{"formula": "Cu4Al3(11-20)", "sg": "#160", "case": "film thickness 5.4 Å", "experiment": "bulk Cu4Al3 (monoclinic): band gap = 0 eV (metallic, no gap)", "xc": "HISS", "computed bandgap [eV]": 0.0}
{"formula": "BeTlCl3", "sg": "#12", "xc": "HSE06", "computed bandgap [eV]": 5.2}
{"formula": "Ni2CuSb", "sg": "Fm-3m", "xc": "BLYP", "computed bandgap [eV]": 0.0}
{"formula": "ordered LaAs0.5Sb0.5(11-20)", "sg": "#194", "case": "film thickness 8.8 Å", "xc": "HSE06", "computed bandgap [eV]": 0.4}
{"formula": "Nb2VMo", "sg": "#216", "xc": "HSEsol", "computed bandgap [eV]": 0.0}
{"formula": "Cu2TeS", "sg": "P21", "xc": "HSE12s", "computed bandgap [eV]": 0.0}
{"formula": "CaC2-type BaO2(100)", "case": "film thickness 15.1 Å", "xc": "HSE06", "computed bandgap [eV]": 3.1}
{"formula": "Bi3InTe6(010)", "sg": "#36", "case": "film thickness 7.6 Å", "xc": "HISS", "computed bandgap [eV]": 1.6}
{"formula": "VMoF6", "sg": "R-3", "case": "(10-10) surface, 4.5 Å film", "xc": "HISS", "computed bandgap [eV]": 3.0}
{"formula": "Hf4NO", "sg": "P21/c", "case": "(110) surface, 9.3 Å film", "xc": "r2SCAN", "computed bandgap [eV]": 0.0}
{"formula": "FeCo4Ni4", "sg": "#139", "xc": "HSE06", "computed bandgap [eV]": 0.0}
{"formula": "Nb4AlB", "sg": "P4/mcc", "case": "(101) surface, 7.7 Å film", "xc": "r2SCAN+rVV10", "computed bandgap [eV]": 0.0}